Calculated properties

Rb3Bi, (110) thin film, roughly 10 angstroms thick by r2SCAN -> ionization potential 2.6 eV
(010)-oriented LaCuO3 surface in #57, 19.0 Å thick film by r2SCAN -> ionization potential 4.9 eV
(100)-oriented RbAuSe surface in #63, 13.5 Å thick film by r2SCAN -> ionization potential 4.5 eV
(0001)-oriented Ba3RuN3 surface in #176, 10.9 Å thick film by r2SCAN -> ionization potential 2.3 eV
(010)-oriented SiGe surface in #11, 5.9 Å thick hydrogen-passivated film by r2SCAN -> ionization potential 4.8 eV
(11-20)-oriented KPrTe2 surface in #166, 4.6 Å thick film by HSE06+SOC (remark: doubtful: this k-mesh is coarse for a metal) -> ionization potential 5.3 eV
(010)-oriented RbLiCdS2 surface in #12, 6.3 Å thick film by HSE06 -> ionization potential 4.9 eV
(100)-oriented Cs2RbMnO4 surface in #44, 15.7 Å thick film by PBEsol -> ionization potential 2.7 eV
(11-20)-oriented RbNaPb2As2 surface in #156, 10.7 Å thick film by r2SCAN+rVV10 -> ionization potential 3.5 eV
Mo3S5Te in Cm, sheet, 2 layers by r2SCAN-L (remark: doubtful) -> ionization potential 4.6 eV
In2SiS2Se in #2, 2D sheet, 1-layer slab by rVV10 -> ionization potential 5.2 eV
Li2Ba2SbBi in P-6m2, (11-20) surface, 7.4 Å film by TASK -> ionization potential 3.2 eV